DFT results

CsPO3 (Pnma, No. 62), neutral O-site vacancy (2-fold site), 40-atom supercell, elemental reference states | MACE-MPA-0 (machine-learned potential) | defect formation energy 4.2 eV
Sr2ZnPBi (110) (Cmc21, No. 36), 8.5-Å-thick slab | r2SCAN meta-GGA | E_vac − E_VBM 2.6 eV
L12 Pt3Sn (Pm-3m), Ge substituting for Sn, 1 in 8 | BLYP | density of states within about 0.4 eV of the Fermi energy 0.344 states/eV per atom
NiAg2Cu4 (I4mm, No. 107), neutral antisite Ni on the Cu sublattice (next to 12 Cu and 1 Ni), 35-atom supercell, elemental reference states | PET-OMat-S (machine-learned potential) | defect formation energy 0.1 eV
ScZnIn (P-62m, No. 189) | SevenNet-l3i5 (machine-learned potential) | cell volume per atom 20 Å³/atom
rhombohedral As2Te3, substitutional Ir on the Te site (6-fold site), 1 in every 21 substituted | PET-OMAD-S+D3(BJ) (machine-learned potential) | ΔE_sub 0.7 eV
Nb3Ni (Pm-3n, No. 223) | DFT (PBEsol) | bulk elastic modulus 198 GPa
Ca2Al3Si4 (P21, No. 4), substitutional La on the Ca site (site 1 of 2), 1 in every 8 substituted | HSE06 hybrid DFT | ΔE_sub -0.8 eV
3R-CuGaO2, substitutional Hg on the Ga site, 25% Hg substitution | LDA+U (remark: doubtful) | net spin magnetic moment per cell 0.167 μ_B | maximum atom-resolved spin moment 0.030 μ_B
K2RuBr6 (001) (C2/m, No. 12), 11.8-Å-thick slab | r2SCAN meta-GGA | calculated band gap E_g 0.3 eV
K4CdBr6 (R-3c, No. 167), neutral interstitial K, 44-site supercell | DFT-LDA (remark: doubtful: the moment doesn't fit the electron count, so bands are partly filled on this k-mesh) | calculated widest band gap in the vicinity of the Fermi level 2.625 eV | calculated energy of the lowest unoccupied state relative to the highest occupied state 0.000 eV
Cu2CdGeSe2Te2 (C2, No. 5), substitutional Fe on the Ge site, 1 in every 4 substituted | PBE0 | calculated widest band gap in the vicinity of the Fermi level 0.725 eV | calculated energy of the lowest unoccupied state relative to the highest occupied state 0.000 eV | net spin magnetic moment per cell 3.999 μ_B | maximum atom-resolved spin moment 3.702 μ_B
GaAlAsSb (P-4m2, No. 115) | HSE06 hybrid DFT | calculated widest band gap in the vicinity of the Fermi level 1.191 eV | calculated energy of the lowest unoccupied state relative to the highest occupied state 1.191 eV
SrCaY4O8 (F-43m, No. 216) | MACE-MPA-0 (machine-learned potential) | polycrystalline transverse sound velocity 3.143 km/s | elastic-constant Debye temperature T_D 410.1 K
Zr2TaC2N (P3m1, No. 156), substitutional Si on the C site (next to 3 Ta and 3 Zr), 1 in every 8 substituted | SCAN (remark: doubtful: it includes the strain energy of another functional's geometry) | ΔE_sub 3.3 eV
Ni2CuGe4 (0001) (R-3m, No. 166), 16.2-Å-thick slab | r2SCAN meta-GGA | surface energy 1.1 J/m^2
Cs2KMoF6 (Fm-3m, No. 225), neutral F-site vacancy, 30-site supercell | DD-PBE0 | calculated widest band gap in the vicinity of the Fermi level 3.963 eV | calculated energy of the lowest unoccupied state relative to the highest occupied state 3.963 eV | net spin magnetic moment per cell 10 μ_B | maximum atom-resolved spin moment 2.281 μ_B
Ba2PdSe (R-3m) | SevenNet-l3i5 (machine-learned potential) | G_Hill 14.79 GPa | Hill-averaged Young's modulus 37.80 GPa | single-crystal elastic constant C11 49.01 GPa | single-crystal elastic constant C12 17.13 GPa | single-crystal elastic constant C13 20.24 GPa | single-crystal elastic constant C33 42.59 GPa
HfNbCoSi2 (C2/m, No. 12) | r2SCAN+rVV10 | formation energy -0.8 eV/atom
Ga2Se3 (C2/m, No. 12) | r2SCAN+rVV10+SOC | calculated widest band gap in the vicinity of the Fermi level 1.547 eV | calculated energy of the lowest unoccupied state relative to the highest occupied state 1.547 eV [experiment: Ga2Se3 (β, Cc): band gap = 1.98 eV (300 K, electrical)]
Zr2Mo3Si4 (P21/c), (010) surface, 6.7 Å film | DFT (PBEsol) | density of states within about 0.2 eV of the Fermi energy 0.608 states/eV per atom
Zr2PdNi2, (100) slab, ~10 Å thick, indexed on the ordered crystal's axes, outermost Ni replaced by Cu | DFT (PBEsol) | work function Φ 3.7 eV
Hf2Co2Zn (100) (Immm, No. 71), 8.0-Å-thick slab | r2SCAN meta-GGA | density of states within about 0.2 eV of the Fermi energy 0.685 states/eV per atom
MgHgZnS3 (P3m1), In substituting for Hg (site 2 of 2), 1 in 8 | HSE06 hybrid DFT (remark: doubtful: a missing or small moment may come from starting with too little spin, or none) | calculated widest band gap in the vicinity of the Fermi level 1.302 eV | calculated energy of the lowest unoccupied state relative to the highest occupied state 0.000 eV | net spin magnetic moment per cell 0.000 μ_B | maximum atom-resolved spin moment 0.000 μ_B